Simulation summary

compound & case & functional & remark & E$_{bulk}$(parent crystal, same strain) − E$_{bulk}$(monoclinic P21/c, unstrained) [meV per cation] \\
\hline
a free-standing (100) film of 8 cation layers cut from tetragonal (P42/nmc) Hf0.5Zr0.5O2 & indexed on a 3.6 × 3.6 × 5.2 Å cell, Hf and Zr in alternate planes, at -3% biaxial strain, bare & LDA on r2SCAN+rVV10 geometries & not checked against measurements & 97.5 \\
free-standing (011) slab of polar orthorhombic (Pca21) HfO$_2$ with 8 cation layers & polar axis c, at +1.5% biaxial strain, bare & r2SCAN+rVV10 & not checked against measurements & 63.0 \\
a free-standing (011) film of 8 cation layers cut from polar orthorhombic (Pca21) ZrO2 & polar axis c, at +3% biaxial strain, bare, faces named by its polarization as cut & LDA on r2SCAN+rVV10 geometries & not checked against measurements & 145.2 \\